Computed values

ZnGaInO4 [P2/m], O self-interstitial paired with the O self-interstitial (O_{i}–O_{i}), Ga and Zn ordered in rows, charge -2, on the O site with 2 Ga at 1.89 to 1.90 Å and 2 Zn at 1.99 to 2.34 Å, atom: Zn with 6 O at 1.98 to 2.48 Å, 2.1 Å from the defect
functional: PBEsol ΔSCF on r2SCAN geometries
remark: such values missed their lab check, which had only other elements
core-level Zn 2p binding-energy shift (relative to the perfect crystal): -0.88 eV